crystal & symmetry & system & experimental value & theory & remark & result \\
\hline
cubic RuSi$_2$ & Fm$\bar{3}$m & - & - & r2SCAN & - & volume 15.0 Å³/atom \\
rhombohedral InScZnO$_4$ & R3m & (11$\bar{2}$0) plane strained biaxially by +0.8% & - & PBE & - & mean electron effective mass 0.26 m_e \\
orthorhombic Au$_3$Ga$_3$Sn$_2$ & Pmm2 & - & - & PBE & doubtful & lattice constant a 4.765 Å; lattice constant c 5.024 Å; mean distance from the Sn site to its first shell of neighbours 2.991 Å \\
rhombohedral ordered Cd$_{0.5}$Zn$_{0.5}$Se$_{0.5}$Te$_{0.5}$ & R3m & (10$\bar{1}$0) plane strained biaxially by -2.4% & - & Stillinger-Weber (force field) & - & lowest optical phonon at the zone centre (negative if imaginary) 68.38 cm⁻¹ \\
cubic NbW & Pm$\bar{3}$m & - & - & PBE & - & volume 17.0 Å³/atom \\
orthorhombic ordered MoS$_{1.5}$Te$_{0.5}$ & Imm2 & - & - & PBE+D3(BJ) & - & computed smallest direct gap 0.662 eV \\
trigonal Fe$_2$N & P$\bar{3}$1m & - & Fe2N (ζ, Pbcn): saturation moment per atom = 0.033 μB & PBEsol & - & net magnetic moment 0.92 μB/atom \\
Ga2PSb & P-4m2 & - & - & PET-OMAD-S (machine-learned potential) & - & volume 24.0 Å³/atom \\
monoclinic ordered TiSi$_{0.625}$Ge$_{0.375}$ & Pm & (001) plane strained biaxially by -1% & - & SCAN & - & density of states within about 0.4 eV of the Fermi level 0.499 states/eV per atom \\
rhombohedral ordered In$_{0.2}$Al$_{0.8}$ & R$\bar{3}$m & - & - & LDA (VWN) & - & density of states within about 0.2 eV of the Fermi level 0.440 states/eV per atom \\
tetragonal TiNb$_2$CN$_2$ & I4mm & shear strain of +2.25% between the [001] and [100] directions & - & PBE & - & density of states within about 0.2 eV of the Fermi level 0.413 states/eV per atom; energy relative to the unstrained cell 2.260 meV/atom; shear stress 3.059 GPa \\
rhombohedral Li$_4$AsF & R$\bar{3}$m & - & - & PBE & - & hole mass (harmonic mean over directions) 0.358 m_e \\